Calculated properties

Compound  Symmetry  System  Theory  Remark  E_vac − E_VBM [eV]
MgCd₄Te₅(11-20) surface  R3m  4.6 Å film  HISS  -  6.23
Pb₃SeTe₂(010) surface  Pmmn  9.5 Å film  LDA  -  4.91
Be2HgZnSe4  Cm  (010) surface, 7.7 Å film  PBEsol  -  5.79
InGaTe₂  P-3m1  two-dimensional structure, 1 layer  LDA  doubtful  5.60
Pb₂SeTe(100) surface  Pmmn  13.3 Å film  PBEsol  -  4.61
InAlS3  C2/m  sheet, 2 layers  PBEsol+D3(BJ)  -  6.85
CsScS₂(11-20) surface  R3m  17.2 Å film  HISS  -  4.58
InGaBP₃(010) surface  Cm  3.7 Å film  LDA  -  5.64
CsYSnCl6  P312  (11-20) surface, 7.2 Å film  PBEsol  -  6.71
K₃BP₂(110) surface  C2/c  18.5 Å film  PBEsol  -  2.91
Sr3Cd2P4  C2/m  (010) surface, 4.3 Å film  HSEsol  -  3.32
Ga₃N₂P(100) surface  C2  10.1 Å film  OFR2  -  5.52
Y₂SSe₂(010) surface  Immm  11.2 Å film  HSE06  -  6.07
Cs₃Cl₂Br(11-20) surface  P-3m1  12.4 Å film  LDA  -  5.48
KBaSb(110) surface  F-43m  8.6 Å film  MGGAC  -  3.22
Cu2SiSSe2  Cmc21  (100) surface, 11.4 Å film  MS-PBEl  -  4.89